Calculated properties

[DFT (r2SCAN)] CePdF6 in P-31c: occupation n_5d per Ce atom = 1.1, centre of gravity of the occupied Ce 5d states with respect to the top of the valence band = -4.20 eV, occupation n_4f per Ce atom = 0.8, centre of gravity of the occupied Ce 4f states with respect to the top of the valence band = -2.66 eV, occupation n_4d per Pd atom = 8.2, centre of gravity of the occupied Pd 4d states with respect to the top of the valence band = -1.53 eV